Ti4PdAg (space group Cmmm, #65) was studied in GGA-PBEsol, where its elastic Debye temperature equals 370.4 K.
Sc3AlO6 (space group R-3, #148) was studied in GGA-PBEsol (remark: without LO-TO splitting), where its highest zone-center phonon equals 693 cm⁻¹.
Rh4Ni (space group Immm, #71) was studied in HSE06, where its elastic Debye temperature equals 468.3 K.
Within LDA, ordered Rb0.5K0.5TlCl2 (space group P2/m, #10) is found to have a volume of 30 Å³ per atom.